Q: What does r2SCAN+rVV10 give for the MgRuN2 (11-20) surface [R3m, #160] (9.8 Å thick film) (remark: doubtful: it includes the strain energy of another functional's geometry)?
A: The surface formation energy is 0.79 J m-2.

Q: What does optB88-vdW give for the In2PAs (110) surface [I-42d, #122] (4.3 Å thick film) (remark: doubtful: it includes the strain energy of another functional's geometry)?
A: The surface formation energy is 0.58 J m-2.

Task: estimate the SevenNet-0 (machine-learned potential) result for the (100) surface of zirconium titanate (ZrTiO4) [I-4m2, #119] (3.9 Å thick film).
Answer: surface formation energy 0.56 J m-2

Q: What does r²SCAN give for the (11-20) surface of FeCo2 [P-6m2] (6.1 Å film) (remark: doubtful: it includes the strain energy of another functional's geometry)?
A: The surface formation energy is 2.00 J m-2.

Task: estimate the PET-OMAD-S (machine-learned potential) result for the (110) surface of zinc-blende TiC [F-43m] (8.3 Å film).
Answer: surface formation energy 1.96 J m-2
When TiC (Fm-3m) is measured, the mean surface energy is 1.19 J/m² (polycrystal).

Task: estimate the PET-OMAD-S (machine-learned potential) result for the Al2GaNP2 (11-20) surface [P3m1, #156] (7.3 Å thick film).
Answer: surface formation energy 0.66 J m-2

Task: estimate the r²SCAN result for the (100) surface of FeB-type TiSi [Pnma] (16.3 Å film) (remark: doubtful: it includes the strain energy of another functional's geometry).
Answer: surface formation energy 2.46 J m-2

Task: estimate the r²SCAN result for the CuSnAs2 (110) surface [I-42d, #122] (8.2 Å thick film) (remark: doubtful: it includes the strain energy of another functional's geometry).
Answer: surface formation energy 0.67 J m-2

Q: What does GGA-PBE give for the wurtzite gallium nitride (10-10) surface (11.0 Å thick film) (remark: doubtful: it includes the strain energy of another functional's geometry)?
A: The surface formation energy is 1.80 J m-2.

Task: estimate the GGA-PBE result for the Ruddlesden-Popper barium orthoplumbate (001) surface (6.7 Å thick film).
Answer: surface formation energy 0.54 J m-2

Task: estimate the r2SCAN+rVV10 result for the (010) surface of PdNiGaAs [Pmn21] (16.9 Å film).
Answer: surface formation energy 1.63 J m-2

Task: estimate the GGA-PBE result for the (111) surface of Ni3Si [Pm-3m] (4.0 Å film) (remark: doubtful: it includes the strain energy of another functional's geometry).
Answer: surface formation energy 1.79 J m-2

Q: What does rev-vdW-DF2 give for the Zn2SSe (11-20) surface [R3m, #160] (4.0 Å thick film) (remark: doubtful: it includes the strain energy of another functional's geometry)?
A: The surface formation energy is 0.43 J m-2.

Task: estimate the PBE+D3(BJ) result for the InGaP2 (11-20) surface [P3m1, #156] (8.0 Å thick film) (remark: doubtful: it includes the strain energy of another functional's geometry).
Answer: surface formation energy 0.75 J m-2

Q: What does LDA+U give for the rock-salt nickel(II) oxide (001) surface (4.1 Å thick film) (remark: not the ground state)?
A: The surface formation energy is 1.18 J m-2.

Task: estimate the EAM (force field) result for the TiW (010) surface [Cmmm, #65] (11.3 Å thick film).
Answer: surface formation energy 1.93 J m-2

Q: What does GGA-PBE give for the (010) surface of W2MoGe2Si4 [Imm2] (19.6 Å film)?
A: The surface formation energy is 2.16 J m-2.

Task: estimate the PW91 result for the A-type lanthana (0001) surface (12.1 Å thick film) (remark: doubtful: it includes the strain energy of another functional's geometry).
Answer: surface formation energy 0.64 J m-2

Task: estimate the GGA-PBE result for the AuCu3Sn4 (10-10) surface [P-3m1, #164] (7.2 Å thick film) (remark: doubtful: it includes the strain energy of another functional's geometry).
Answer: surface formation energy 0.76 J m-2

Q: What does MACE-MPA-0 (machine-learned potential) give for the (100) surface of WMo3 [C2/m] (4.4 Å film)?
A: The surface formation energy is 2.68 J m-2.

Q: What does GGA-PBE give for the C54-titanium disilicide (100) surface (3.6 Å thick film) (remark: doubtful: it includes the strain energy of another functional's geometry)?
A: The surface formation energy is 1.93 J m-2.

Task: estimate the EAM (force field) result for the TaWMo (010) surface [Fmm2, #42] (11.3 Å thick film).
Answer: surface formation energy 2.25 J m-2

Q: What does SevenNet-l3i5 (machine-learned potential) give for the MnCoP (010) surface [Pnma, #62] (6.8 Å thick film)?
A: The surface formation energy is 2.02 J m-2.

Task: estimate the GGA-PBE result for the PtSeTe (11-20) surface [P3m1, #156] (9.8 Å thick film) (remark: doubtful: it includes the strain energy of another functional's geometry).
Answer: surface formation energy 0.89 J m-2